Relaxed structures from a DFT study of Si on P's site at the In core of the 30° Shockley partial in InP (F-43m)

They can include metastable forms and reference structures, such as a clean host or a free molecule. Learned potentials proposed many of the starting structures, and made any amorphous part.

The defect in the dipole's cell (In288P287Si, charge -1), relaxed in r2SCAN:
576
Lattice="22.3452 -20.4671 0.9988 21.172 20.4671 -0.9253 0 0 16.707" pbc="T T T"
P 13.006 9.792 -0.406
In 27.539 7.221 -0.255
P 27.519 9.777 -0.256
In 15.448 10.622 -0.275
In 29.909 10.641 -0.339
P 17.893 6.366 -0.229
P 25.136 6.377 -0.196
In 20.317 7.253 -0.191
Si 20.283 9.786 -0.208
In 22.676 10.623 -0.203
P 15.472 13.189 -0.249
P 22.724 13.197 -0.161
In 17.906 14.032 -0.172
In 25.11 14.046 -0.196
In 25.211 3.825 -0.136
P 17.965 16.598 -0.076
P 25.14 16.603 -0.111
In 20.388 17.465 -0.054
In 15.856 0.437 0.033
In 22.941 0.413 0.022
P 13.519 -0.486 0.14
In 27.998 -2.979 0.234
In 13.547 -3.039 0.295
P 30.53 -7.228 0.391
P 32.977 -3.741 0.369
In 11.176 -6.57 0.487
In 32.953 -6.322 0.484
P 11.226 -4.054 0.497
P 8.739 -7.283 0.622
In 6.352 -3 0.741
In 35.42 -2.929 0.85
P 6.397 -0.436 0.876
In 4.06 0.468 0.997
P 42.964 -0.44 1.102
In 40.57 0.424 1.168
P 4.408 3.004 1.247
P 35.619 -0.394 1.281
In 6.86 3.834 1.306
P 6.922 6.39 1.421
In 35.924 3.886 1.519
P 9.977 -0.638 1.635
P 35.968 6.438 1.559
In 9.361 7.207 1.617
P 11.892 2.922 1.718
P 33.52 3.128 1.689
In 31.142 7.287 1.704
P 31.134 9.834 1.733
In 11.796 10.672 1.663
In 14.304 3.831 1.84
P 14.246 6.386 1.763
P 28.76 6.387 1.826
In 16.678 7.24 1.838
P 16.64 9.795 1.842
In 26.32 10.623 1.848
In 28.821 3.828 1.888
P 21.526 6.35 1.905
In 23.922 7.233 1.894
P 23.928 9.787 1.882
In 19.087 10.629 1.86
P 19.079 13.202 1.941
P 26.311 13.183 1.876
In 21.499 14.034 1.925
P 31.262 -0.454 1.977
P 19.184 2.971 1.951
P 26.424 2.97 1.956
In 21.603 3.815 1.977
P 21.566 16.6 2.032
In 23.974 17.466 2.002
P 24.175 -0.446 2.109
In 12.246 0.412 2.143
In 19.347 0.428 2.133
In 26.573 0.417 2.07
P 16.945 -0.43 2.184
P 19.53 -17.482 2.299
In 21.936 -16.62 2.252
P 22.006 -14.061 2.337
In 24.421 -13.212 2.342
In 21.996 -6.393 2.339
P 21.929 -3.839 2.262
In 17.102 -2.98 2.299
In 24.343 -2.994 2.269
In 33.507 0.66 2.332
In 17.199 -13.193 2.399
P 24.445 -10.653 2.372
P 17.203 -10.638 2.428
In 19.61 -9.794 2.377
In 26.866 -9.808 2.417
P 19.584 -7.238 2.359
P 26.857 -7.249 2.384
In 14.752 -6.405 2.45
P 14.709 -3.849 2.41
P 29.233 -3.839 2.356
In 31.654 -2.951 2.393
In 29.28 -6.396 2.459
In 9.964 -3.103 2.481
P 31.725 -10.684 2.561
In 12.376 -9.82 2.569
P 12.358 -7.269 2.612
P 34.165 -7.218 2.6
In 7.533 -6.436 2.72
In 36.606 -6.403 2.825
P 7.562 -3.883 2.78
In 7.827 0.431 2.807
P 36.66 -3.84 2.92
In 39.109 -3.009 3.016
P 2.976 -0.439 3.104
P 39.371 -0.456 3.238
In 0.586 0.434 3.163
In 36.981 0.374 3.349
P 8.136 2.931 3.379
P 37.098 2.96 3.572
In 10.594 3.728 3.745
P 10.583 6.311 3.728
In 34.772 7.268 3.665
In 32.377 3.986 3.806
P 32.344 6.515 3.795
In 13.002 7.217 3.831
P 12.99 9.789 3.778
In 29.933 10.657 3.837
P 17.891 6.381 3.946
In 27.553 7.236 3.918
P 27.539 9.792 3.926
In 15.419 10.636 3.902
P 15.451 13.203 3.934
P 15.529 2.974 3.967
P 30.033 2.967 3.962
In 17.959 3.827 4.021
In 25.216 3.825 4.038
P 25.151 6.379 3.976
In 20.316 7.233 3.975
P 20.277 9.787 3.986
In 22.695 10.621 3.963
P 22.71 13.188 4.009
In 25.117 14.043 3.975
In 17.878 14.055 4.014
In 30.121 0.388 4.105
P 22.82 2.957 4.07
P 17.939 16.613 4.121
P 25.19 16.61 4.062
In 20.364 17.463 4.126
P 27.731 -0.452 4.196
P 20.582 -0.44 4.207
In 15.663 0.431 4.235
In 22.979 0.413 4.192
P 23.131 -17.474 4.338
In 25.551 -16.613 4.343
In 20.721 -2.989 4.346
In 18.317 -16.629 4.396
P 25.628 -14.056 4.435
In 20.796 -13.21 4.43
P 23.208 -7.244 4.436
P 18.319 -3.841 4.381
P 25.565 -3.849 4.377
In 27.984 -2.994 4.418
P 13.223 -0.433 4.369
P 18.388 -14.065 4.474
In 28.053 -13.21 4.501
P 20.813 -10.65 4.463
P 28.089 -10.648 4.517
In 16.003 -9.799 4.528
In 23.227 -9.802 4.457
P 15.977 -7.247 4.521
In 18.379 -6.394 4.45
In 25.628 -6.403 4.461
P 32.99 -3.729 4.542
In 13.477 -2.984 4.477
P 13.605 -10.655 4.624
In 30.518 -9.796 4.629
P 30.533 -7.223 4.567
In 11.116 -6.359 4.674
In 32.955 -6.313 4.657
P 11.061 -3.767 4.691
P 8.736 -7.255 4.799
In 6.431 -3.002 4.909
In 35.459 -2.97 5.019
P 6.739 -0.44 5
In 4.293 0.426 5.139
In 33.594 0.653 5.13
P 42.883 -0.442 5.294
In 40.493 0.428 5.372
P 4.446 2.981 5.414
P 35.841 -0.47 5.483
In 6.884 3.816 5.464
P 6.932 6.379 5.585
In 35.951 3.895 5.677
P 35.978 6.445 5.741
In 9.364 7.207 5.786
In 11.786 10.676 5.842
P 11.843 2.89 5.925
P 33.564 3.104 5.862
P 14.232 6.365 5.944
In 31.139 7.297 5.902
P 31.136 9.841 5.917
In 14.278 3.802 6.03
In 28.813 3.831 6.03
P 28.758 6.39 6.001
In 16.665 7.224 6.021
P 16.645 9.784 5.997
In 26.309 10.616 6.016
P 19.192 2.978 6.125
P 26.419 2.968 6.131
In 21.606 3.825 6.143
P 21.527 6.376 6.076
In 23.938 7.222 6.065
P 23.903 9.777 6.057
In 19.075 10.624 6.059
P 19.088 13.188 6.093
P 26.297 13.173 6.058
In 21.506 14.036 6.102
P 31.47 -0.382 6.18
P 21.571 16.599 6.194
In 23.98 17.472 6.159
P 24.151 -0.452 6.304
P 16.97 -0.434 6.281
In 19.365 0.431 6.267
In 26.539 0.416 6.272
In 21.922 -16.617 6.431
P 21.926 -3.841 6.449
P 19.512 -17.478 6.476
P 21.999 -14.058 6.514
In 24.413 -13.201 6.52
P 24.444 -10.643 6.548
P 19.583 -7.237 6.544
In 21.995 -6.394 6.521
P 14.712 -3.855 6.536
P 29.259 -3.816 6.528
In 17.103 -2.984 6.455
In 24.34 -2.999 6.453
In 17.207 -13.189 6.575
P 17.205 -10.635 6.612
In 19.612 -9.792 6.558
In 26.867 -9.799 6.596
P 26.866 -7.239 6.56
In 14.759 -6.41 6.607
In 29.291 -6.379 6.635
In 31.682 -2.906 6.568
In 12.104 0.406 6.564
P 31.719 -10.686 6.737
In 12.38 -9.825 6.706
P 12.363 -7.275 6.701
P 34.156 -7.216 6.778
In 7.523 -6.454 6.907
In 9.926 -3.102 6.92
In 36.593 -6.4 7.017
P 7.528 -3.905 7
P 36.643 -3.841 7.129
In 39.082 -2.986 7.211
P 3.006 -0.43 7.192
In 7.681 0.446 7.233
In 0.61 0.434 7.28
P 39.309 -0.433 7.464
In 36.917 0.457 7.605
P 8.092 2.965 7.581
P 9.934 -0.628 7.745
P 37.098 3.012 7.762
In 34.762 7.281 7.841
In 10.563 3.748 7.942
P 10.576 6.326 7.907
P 13 9.794 7.947
In 32.365 3.903 7.953
P 32.355 6.457 7.962
In 13 7.222 8.01
In 29.908 10.641 8.014
P 15.558 2.98 8.142
P 30 3 8.128
P 17.896 6.394 8.126
In 27.548 7.217 8.098
P 20.285 9.783 8.147
P 27.516 9.774 8.098
In 15.434 10.632 8.078
P 15.463 13.196 8.105
In 30.178 0.452 8.21
P 22.813 2.965 8.244
In 17.973 3.844 8.196
In 25.218 3.819 8.218
P 25.143 6.373 8.158
In 20.32 7.23 8.162
In 22.699 10.622 8.152
P 22.695 13.182 8.192
In 17.89 14.044 8.182
In 25.1 14.028 8.157
P 25.128 16.587 8.242
P 27.785 -0.437 8.343
P 17.961 16.605 8.277
In 20.387 17.466 8.299
P 20.536 -0.432 8.392
In 15.862 0.448 8.387
In 22.942 0.414 8.376
P 23.138 -17.476 8.503
In 25.56 -16.617 8.501
In 20.704 -2.982 8.523
P 13.525 -0.477 8.493
In 18.329 -16.618 8.583
P 25.63 -14.059 8.6
In 20.799 -13.206 8.611
P 20.819 -10.647 8.641
In 23.232 -9.799 8.636
P 23.216 -7.242 8.612
In 18.365 -6.388 8.629
In 25.636 -6.398 8.637
P 18.296 -3.831 8.56
P 25.58 -3.844 8.552
In 13.549 -3.032 8.648
In 27.999 -2.981 8.588
P 18.393 -14.057 8.654
In 28.059 -13.223 8.668
P 28.085 -10.658 8.691
In 15.989 -9.793 8.706
P 15.958 -7.236 8.701
P 30.526 -7.228 8.745
P 32.972 -3.739 8.722
P 13.581 -10.629 8.801
In 30.51 -9.801 8.805
In 11.176 -6.568 8.84
In 32.947 -6.319 8.837
P 11.228 -4.051 8.85
P 8.737 -7.283 8.976
In 6.344 -3.01 9.095
In 35.414 -2.924 9.203
P 6.394 -0.445 9.229
In 4.059 0.465 9.35
P 42.962 -0.44 9.456
In 40.569 0.429 9.522
P 35.617 -0.39 9.633
P 4.408 3.001 9.601
In 6.859 3.832 9.659
P 6.92 6.389 9.774
In 35.924 3.888 9.873
P 35.969 6.44 9.914
P 9.978 -0.638 9.987
P 33.52 3.129 10.044
In 9.359 7.207 9.97
In 11.787 10.675 10.014
P 11.895 2.924 10.071
P 14.246 6.388 10.117
In 31.146 7.286 10.056
P 31.138 9.832 10.082
In 14.307 3.833 10.198
In 28.826 3.825 10.241
P 28.764 6.385 10.18
In 16.676 7.236 10.209
In 23.935 7.224 10.248
P 16.649 9.792 10.176
P 23.903 9.78 10.24
In 19.078 10.63 10.23
In 26.31 10.621 10.194
P 26.304 13.18 10.232
P 31.262 -0.453 10.333
P 19.185 2.979 10.307
P 26.428 2.967 10.31
In 21.6 3.826 10.322
P 21.524 6.377 10.26
P 19.086 13.193 10.272
In 21.503 14.036 10.295
In 26.576 0.415 10.423
P 21.564 16.599 10.385
In 23.974 17.462 10.358
P 16.948 -0.424 10.538
P 24.178 -0.449 10.459
In 12.247 0.414 10.497
In 19.349 0.432 10.486
In 21.937 -16.619 10.605
P 21.93 -3.839 10.615
In 24.345 -2.997 10.622
P 19.53 -17.478 10.653
P 22.005 -14.061 10.69
In 24.421 -13.212 10.696
P 24.443 -10.653 10.727
In 19.611 -9.793 10.731
P 19.585 -7.238 10.712
P 26.856 -7.25 10.739
In 21.997 -6.393 10.693
P 29.232 -3.839 10.71
In 17.104 -2.977 10.652
In 31.653 -2.95 10.749
In 33.506 0.662 10.687
In 17.2 -13.192 10.753
P 17.204 -10.638 10.782
In 26.864 -9.808 10.772
In 14.754 -6.402 10.802
In 29.279 -6.396 10.815
P 14.71 -3.846 10.763
In 9.962 -3.104 10.833
P 31.719 -10.685 10.912
In 12.379 -9.819 10.92
P 12.36 -7.268 10.964
P 34.159 -7.216 10.952
In 7.529 -6.439 11.073
P 7.56 -3.886 11.133
In 36.597 -6.396 11.181
In 7.825 0.428 11.159
P 36.655 -3.835 11.271
In 39.102 -2.999 11.368
P 2.975 -0.442 11.458
In 0.586 0.433 11.517
P 39.368 -0.449 11.589
In 36.976 0.378 11.703
P 8.135 2.929 11.731
P 37.097 2.963 11.926
In 34.772 7.269 12.02
In 10.593 3.727 12.098
P 10.583 6.31 12.08
P 12.99 9.788 12.118
In 32.376 3.987 12.161
P 32.344 6.516 12.15
In 13.002 7.216 12.188
In 29.933 10.657 12.181
P 15.529 2.974 12.323
P 30.033 2.968 12.318
P 17.891 6.381 12.309
P 25.151 6.379 12.334
In 27.553 7.235 12.269
P 20.276 9.788 12.308
P 27.54 9.791 12.265
In 15.417 10.636 12.253
In 22.694 10.621 12.342
P 15.451 13.203 12.277
In 25.118 14.043 12.338
P 22.82 2.956 12.41
In 17.959 3.827 12.383
In 25.216 3.825 12.389
In 20.316 7.234 12.352
P 22.711 13.187 12.372
In 17.877 14.055 12.361
P 25.189 16.61 12.418
In 22.979 0.412 12.537
In 30.121 0.389 12.46
P 17.938 16.614 12.46
In 20.363 17.462 12.483
P 27.731 -0.452 12.551
P 20.583 -0.441 12.559
In 15.663 0.431 12.589
P 23.131 -17.475 12.692
In 25.551 -16.614 12.696
P 18.319 -3.841 12.733
P 25.565 -3.849 12.731
In 20.721 -2.99 12.699
P 13.223 -0.433 12.723
In 18.316 -16.628 12.751
P 18.388 -14.064 12.828
P 25.628 -14.056 12.789
In 20.796 -13.21 12.785
P 20.813 -10.649 12.818
In 23.227 -9.801 12.811
P 23.208 -7.244 12.789
In 18.379 -6.394 12.803
In 25.629 -6.404 12.816
In 13.477 -2.984 12.83
In 27.984 -2.994 12.773
In 28.053 -13.21 12.855
P 28.089 -10.648 12.871
In 16.003 -9.799 12.881
P 15.977 -7.247 12.873
P 30.533 -7.223 12.922
P 32.99 -3.729 12.897
P 13.605 -10.655 12.977
In 30.518 -9.796 12.984
In 11.115 -6.359 13.026
In 32.955 -6.313 13.014
P 11.06 -3.767 13.043
P 8.736 -7.256 13.15
In 6.43 -3.002 13.263
In 35.459 -2.97 13.376
P 6.739 -0.441 13.353
In 4.293 0.426 13.492
In 33.593 0.654 13.486
P 42.882 -0.442 13.646
In 40.492 0.428 13.726
P 35.84 -0.47 13.837
P 4.446 2.982 13.767
In 6.884 3.817 13.817
P 6.933 6.379 13.937
In 35.95 3.896 14.033
P 35.977 6.445 14.096
In 9.366 7.207 14.139
P 33.563 3.105 14.217
In 11.796 10.673 14.194
P 11.84 2.887 14.277
P 14.23 6.362 14.297
In 31.135 7.298 14.256
P 16.631 9.785 14.329
P 31.131 9.842 14.267
In 14.274 3.8 14.386
In 28.809 3.833 14.384
P 21.527 6.35 14.432
P 28.754 6.392 14.355
In 16.665 7.227 14.39
In 23.924 7.23 14.42
P 23.928 9.784 14.413
In 19.075 10.616 14.427
In 26.32 10.616 14.361
P 19.082 13.195 14.425
P 26.305 13.175 14.414
P 31.469 -0.382 14.535
P 19.191 2.97 14.481
P 26.415 2.971 14.485
In 21.608 3.814 14.488
In 21.501 14.031 14.473
P 21.573 16.599 14.548
In 23.98 17.475 14.515
P 16.968 -0.439 14.634
In 19.363 0.426 14.62
In 26.536 0.418 14.625
P 24.148 -0.45 14.654
P 19.512 -17.479 14.83
In 21.922 -16.617 14.784
P 21.925 -3.841 14.802
In 17.102 -2.989 14.808
In 24.339 -2.997 14.805
P 22 -14.058 14.868
In 17.206 -13.189 14.93
In 24.414 -13.201 14.874
P 24.445 -10.643 14.902
In 19.611 -9.793 14.912
P 19.582 -7.237 14.897
P 26.867 -7.238 14.915
In 21.994 -6.394 14.875
P 14.71 -3.858 14.889
P 29.26 -3.816 14.883
In 31.684 -2.907 14.924
In 12.103 0.405 14.918
P 17.204 -10.635 14.967
In 26.868 -9.798 14.951
In 14.758 -6.412 14.96
In 29.292 -6.378 14.99
P 31.726 -10.686 15.089
In 12.376 -9.826 15.057
P 12.361 -7.276 15.053
P 34.163 -7.218 15.13
In 7.527 -6.452 15.26
In 9.928 -3.101 15.272
In 36.602 -6.406 15.373
P 7.531 -3.903 15.353
P 36.648 -3.845 15.481
P 3.006 -0.427 15.545
In 39.088 -2.994 15.563
In 0.609 0.434 15.633
In 7.683 0.449 15.585
P 39.311 -0.439 15.816
P 8.091 2.968 15.933
In 36.919 0.453 15.959
P 9.933 -0.627 16.099
P 37.099 3.009 16.116
In 34.759 7.281 16.196
In 10.563 3.748 16.295
In 32.362 3.904 16.308
P 10.576 6.325 16.26
P 32.351 6.459 16.316
In 13.001 7.221 16.363
P 15.546 2.963 16.494
P 29.996 3.002 16.482
In 17.959 3.833 16.549
In 30.176 0.454 16.564
P 22.81 2.96 16.597
P 20.535 -0.435 16.746
P 27.783 -0.435 16.696
P 23.139 -17.475 16.856
In 18.329 -16.619 16.937
In 25.561 -16.616 16.854
P 18.295 -3.834 16.913
P 25.578 -3.841 16.905
In 20.702 -2.984 16.877
P 18.393 -14.058 17.008
P 25.632 -14.058 16.954
In 20.799 -13.206 16.965
In 28.061 -13.222 17.021
P 28.091 -10.657 17.044
P 20.819 -10.647 16.995
In 23.232 -9.798 16.99
P 23.216 -7.242 16.966
In 18.364 -6.39 16.982
In 25.635 -6.396 16.991
In 15.985 -9.795 17.059
P 15.956 -7.238 17.055
P 13.577 -10.629 17.155
In 30.518 -9.802 17.158
